Simulation summary

- PtTe2 in P-3m1: LDA density of states at the Fermi level 0.454 states/eV per atom
- tetragonal Ba2O6TiZr in P4mm, biaxial ε∥ = -1%, (110) plane: PBEsol E(ε) − E(0) 2.609 meV per atom, average of the two in-plane principal stresses (tension taken as positive) -3.063 GPa
- MoSe2SnTe2, atomically thin sheet: PET-OMat-S (machine-learned potential) E_f -0.15 eV atom⁻¹
- CdZnO2 in Pmc21, +1.5% biaxial strain in the (010) plane: PBEsol softest optical mode frequency at q = 0 (negative if unstable) 58.26 cm^-1
- SnGeSb4Se8 in Cm, +1.5% biaxial strain in the (010) plane: PBEsol lattice constant a 12.95 Å, b-axis length 5.658 Å, lattice constant c 11.63 Å, mass per unit volume 5.629 g/cm^3, average nearest-neighbor distance ⟨dNN⟩ 2.672 Å, d_min(Sb–first shell) 2.609 Å
- tetragonal CuLaS4Y in I4mm: LDA (remark: doubtful: it includes the strain energy of another functional's geometry) E_f -1.65 eV atom⁻¹
- orthorhombic Nb2O5Rb in Cmmm: r2SCAN atomic volume 12.8 Å³ per atom
- triclinic BiMnO5Pt in P-1: PBE+U E_f -1.34 eV atom⁻¹
- BiSbSe3 in Cm: r2SCAN+D3(BJ) mass per unit volume 6.714 g/cm^3, average nearest-neighbor distance ⟨dNN⟩ 2.838 Å, lattice constant a 19.59 Å, b-axis length 4.081 Å, lattice constant c 13.55 Å, angle between the a and c axes of the conventional cell 129.0 deg
- rhombohedral AlInO3 in R3c, uniaxial strain ∥ [1-100]: +1.5%: LDA theoretical direct gap Eg,dir 2.328 eV
- tetragonal MoO6W in P4/mmm: PBE (remark: doubtful: it includes the strain energy of another functional's geometry) E_f -1.99 eV atom⁻¹
- Re3P2S3 in P-62m: PBEsol atomic volume 14.7 Å³ per atom